{"formula": "Mg₅Pd₂", "sg": "No. 194", "xc": "DFT (r2SCAN)", "absorption cross section per particle volume (C_abs/V) for a small sphere immersed in water, 400 to 700 nm [μm²/μm³]": 20, "absorption cross section per particle volume (C_abs/V) for a small sphere immersed in water, 700 to 1350 nm [μm²/μm³]": 3.0}
{"formula": "Ca2GaN", "sg": "Cmcm", "xc": "DFT (r2SCAN)", "volume per atom [A^3/atom]": 20.3}
{"formula": "Pd2PtSn2", "sg": "Cmc21", "xc": "DFT (r2SCAN)", "calculated E_gap [eV]": 0.00}
{"formula": "NaBaBi", "sg": "P-62m", "xc": "r²SCAN shifted to the HSE06 gap + SOC", "refractive index in the long-wavelength limit": 3.30, "optical dielectric constant": 10.9, "refractive index n (λ = 589 nm)": 3.84, "long-wavelength Δn": 0.035, "birefringence at a wavelength of 589 nm": 0.338, "threshold energy for direct absorption of 1 per micrometer [eV]": 0.75}
{"formula": "Ca₂AgAl", "sg": "No. 11", "xc": "DFT (r2SCAN)", "NN Ag–Al separation [Å]": 2.62, "NN Ca–Ag separation [Å]": 3.21, "NN Ca–Al separation [Å]": 3.23}
{"formula": "ScCmCl6", "sg": "C2", "xc": "r²SCAN+rVV10", "size of the spin moment μ_S per curium atom with spin-orbit interaction included [μB]": 6.50, "total spin magnetic moment with spin-orbit coupling [μB per formula unit]": 6.84}
{"formula": "Ag₂Cu₂TeO₆", "sg": "No. 12", "xc": "DFT (r2SCAN)", "second-order elastic constant C46 [GPa]": -1.5}
{"formula": "LaTh₃Bi₄", "sg": "No. 65", "xc": "r²SCAN+rVV10", "density of states at the Fermi level with spin-orbit coupling [per eV per atom]": 0.68}
{"formula": "KNaCuSi4O10", "sg": "P-1", "xc": "DFT (r2SCAN)", "NN Si–O separation [Å]": 1.58, "NN Cu–O separation [Å]": 1.95, "NN Na–O separation [Å]": 2.41, "NN K–O separation [Å]": 2.66}
{"formula": "Sr₂InN₂", "sg": "No. 64", "xc": "DFT (r2SCAN)", "mean atoms-in-molecules (AIM) charge on Sr [e]": 1.45, "mean atoms-in-molecules (AIM) charge on In [e]": 0.46, "mean atoms-in-molecules (AIM) charge on N [e]": -1.68}
{"formula": "ordered Mg₄In₀.₅Ga₂.₅", "sg": "No. 82", "xc": "DFT (r2SCAN)", "energy width ΔE of the hyperbolic window [eV]": 0.00, "absorptive part ε_2 of the interband dielectric function averaged from 800 to 2500 nm": 91}
{"formula": "K₄AuHI₂", "sg": "No. 10", "xc": "r²SCAN+rVV10", "number of 5p electrons per iodine atom in filled states": 5.7, "occupied I 5p band center relative to the valence band maximum [eV]": -1.43}
{"formula": "Y₂Pt₂Al₃", "sg": "No. 12", "xc": "DFT (r2SCAN)", "zz component of the Y electric-field-gradient tensor in its principal axis system [×10²¹ V/m²]": -7.40, "Y-site field-gradient asymmetry parameter": 0.40}
{"formula": "Sr₄PdPt", "sg": "No. 123", "xc": "DFT (r2SCAN)", "bulk elastic modulus [GPa]": 33}
{"formula": "RbMnP₂O₇", "sg": "No. 14", "xc": "r²SCAN+U", "second-order elastic constant C44 [GPa]": 26.0, "second-order elastic constant C55 [GPa]": 30.6, "second-order elastic constant C66 [GPa]": 54.2, "second-order elastic constant C15 [GPa]": -2.0, "second-order elastic constant C25 [GPa]": 2.8, "second-order elastic constant C35 [GPa]": 1.8}
{"formula": "PdAu₄In₂", "sg": "No. 65", "xc": "DFT (r2SCAN)", "volume per atom [A^3/atom]": 19.3}